- glassy InGaZnO4, O atom (bonded to 2 In and 1 Ga; 3.93 Å from the defect) at interstitial H (charge -1; as H on metal; nearest metals Zn at 1.6 Å, Zn at 1.7 Å, In at 3.2 Å, In at 3.2 Å and Ga at 3.3 Å): LAK on r2SCAN geometries (remark: such values missed their lab check; a learned potential made the glass; usually not the lowest form at this charge) quadrupole coupling C_Q of ¹⁷O 4.11 MHz
- amorphous In-Ga-Zn-O (In:Ga:Zn = 4:2:3), O atom (bonded to 2 In and 2 Zn; 3.36 Å from the defect) at interstitial H (charge +1; as a hydroxyl; nearest metals Zn at 2.5 Å, Zn at 2.7 Å, Zn at 2.8 Å, In at 2.9 Å and Ga at 3.6 Å): LAK on r2SCAN geometries (remark: such values missed their lab check; a learned potential made the glass) quadrupole coupling C_Q of ¹⁷O 3.57 MHz
- amorphous In-Ga-Zn-O (In:Ga:Zn = 2:2:1), O atom (bonded to 2 In and 1 Ga; 3.41 Å from the defect) at interstitial H (charge -1; as a hydroxyl; nearest metals In at 2.6 Å, In at 2.8 Å, In at 2.9 Å, Ga at 3.0 Å and In at 3.1 Å): HSE06 on r2SCAN geometries (remark: such values missed their lab check; a learned potential made the glass; the structure isn't a minimum in HSE06; metals trap two of the electrons, and in HSE06 such forms are almost never as stable as charge +1; includes a lasting rearrangement of the glass) quadrupole coupling C_Q of ¹⁷O 5.61 MHz
- amorphous In-Ga-Zn oxide (In:Ga:Zn = 3:1:1), O atom (bonded to 3 In at 2.07 to 2.13 Å), defect-free, quenched sample 1: r2SCAN (remark: such values missed their lab check; a learned potential made the glass) quadrupole coupling C_Q of ¹⁷O -3.64 MHz, field-gradient asymmetry η 0.83
- amorphous In-Ga-Zn-O (In:Ga:Zn = 2:1:1), O atom (bonded to 3 In and 1 Zn; to 2 In and 1 Zn without the defect; 2.61 Å from the defect) at interstitial H (charge -1; as H on metal; nearest metals In at 1.8 Å, Zn at 1.9 Å, Zn at 1.9 Å, Zn at 2.3 Å and Ga at 3.2 Å): HSE06 on r2SCAN geometries (remark: such values missed their lab check; a learned potential made the glass; usually not the lowest form at this charge) quadrupole coupling C_Q of ¹⁷O -1.55 MHz